Simulation summary

crystal & space group & case & method & remark & result \\
\hline
a-GaZnO (Ga:Zn = 5:1) & - & O atom (neighbours Ga at 1.86 Å (which has 4 O), Ga at 1.89 Å (5 O), Zn at 2.04 Å (4 O)), sample 2, generated by quenching, no defect introduced, smeared by 1 eV, energy axis anchored to the peak position measured for ZnO & r²SCAN with half a core hole & not checked against measurements; a learned potential made the glass & σ_peak (O K-edge absorption, 1st of 3 peaks) 1.17 Mb; σ_abs at O K-edge peak 2 of 3 1.10 Mb; maximum cross-section of the 3rd of 3 peaks in the O K-edge absorption spectrum 0.82 Mb \\
HfB2 & P6/mmm & dissolved Mn, rich limits set by the pure elements or spontaneous vacancies, ignoring other compounds & PBEsol on r²SCAN geometries & not checked against measurements; may not be converged with the cell's size; this route is in doubt & Hf-rich equilibrium activation enthalpy of interstitial diffusion, with its most stable site as the zero of energy 6.47 eV; B-rich equilibrium activation enthalpy of interstitial diffusion, with its most stable site as the zero of energy 9.71 eV \\